Computed values

At the r²SCAN level, a bismuth-for-gallium substitution in indium gallium zinc oxide in No. 160 shows a Bader charge of the Bi atom (defect charge +2) of 2.53 e, a Bader charge of the Bi atom (defect charge +1) of 2.19 e and a Bader charge of the Bi atom (defect charge 0) of 1.95 e.

According to r2SCAN+rVV10, Bi on S's site in 2H-WS2 in P63/mmc has a Bader charge of the Bi atom (defect charge 0) of 0.39 e and a Bader charge of the Bi atom (defect charge -1) of 0.22 e.

According to r²SCAN, Bi on Hf's site in monoclinic HfO2 in P21/c has a Bader charge of the Bi atom (defect charge +1) of 2.64 e, a Bader charge of the Bi atom (defect charge 0) of 2.28 e and a Bader charge of the Bi atom (defect charge -1) of 2.04 e.